{"formula": "PtTi", "sg": "R-3m", "xc": "r²SCAN", "remark": "doubtful: it includes the strain energy of another functional's geometry", "energy relative to the CsCl type structure [meV/atom]": 234.6}
{"formula": "FeCo", "sg": "Cmmm", "xc": "PBE", "remark": "doubtful: it includes the strain energy of another functional's geometry", "energy relative to the CsCl type structure [meV/atom]": 52.75}
{"formula": "GaBi", "sg": "R-3m", "xc": "PBE", "remark": "doubtful", "energy relative to the CsCl type structure [meV/atom]": 35.35}
{"formula": "ZnTi", "sg": "R-3m", "xc": "MACE-MPA-0 (machine-learned potential)", "energy relative to the CsCl type structure [meV/atom]": 171.6}
{"formula": "lithium auride", "sg": "R-3m", "xc": "SCAN", "remark": "doubtful: it includes the strain energy of another functional's geometry", "energy relative to the CsCl type structure [meV/atom]": 154.2}
{"formula": "cobalt aluminide", "sg": "R-3m", "xc": "PET-OMat-S (machine-learned potential)", "energy relative to the CsCl type structure [meV/atom]": 346.9}
{"formula": "L10 NiFe", "sg": "P4/mmm", "case": "started as P4/mmm", "xc": "PBE", "remark": "doubtful: it includes the strain energy of another functional's geometry", "energy relative to the CsCl type structure [meV/atom]": -148.4}
{"formula": "L11 PtCo", "xc": "MACE-MPA-0 (machine-learned potential)", "energy relative to the CsCl type structure [meV/atom]": -115.6}
{"formula": "L10 iron platinum", "sg": "P4/mmm", "xc": "AM05", "remark": "doubtful: it includes the strain energy of another functional's geometry", "energy relative to the CsCl type structure [meV/atom]": -195.3}
{"formula": "thallium(I) iodide", "sg": "F-43m", "xc": "r²SCAN+rVV10", "energy relative to the CsCl type structure [meV/atom]": 211.2}
{"formula": "CrB-type ZrCu", "xc": "EAM (force field)", "remark": "doubtful: it relaxed to a cell whose proportions differ from the given one's by over 8%", "energy relative to the CsCl type structure [meV/atom]": 90.05}
{"formula": "TiNi", "sg": "P4/mmm", "xc": "PBEsol", "remark": "doubtful: it includes the strain energy of another functional's geometry", "energy relative to the CsCl type structure [meV/atom]": 12.98}